Calculated properties

formula  system  method  remark  In 3d5/2 BE shift from the substrate signal [eV]
amorphous InGaZnO4 with a surface OH density of 6.9 nm⁻²  surface In atom (bonded to 4 O, and to C of the adsorbate; 1.3 Å below the adsorbate-free surface's top heavy atom) beside intact adsorbed MgCp2, areal coverage of 0.86 per square nanometer  PBEsol ΔSCF on r²SCAN+rVV10 geometries  its lab check passed, but had no case like this; one small patch, and a learned potential made the glass; the surface is metastable, as it has a lower form; partly dissociated, with a bond stretched by over 18%; a bond of the surface opens  0.40
bare bixbyite In2O3(111)  surface In atom (bonded to 5 O, and to N of the adsorbate; 0.7 Å below the adsorbate-free surface's top heavy atom; one of 2 alike) beside the adsorbed product of the step SiMe3(NMe2) → SiMe3* + NMe2*, coverage 0.56 per nm²  HSE06 ΔSCF on r²SCAN+rVV10 geometries  its lab check passed, but had no case like this; the product may have lower forms  -0.30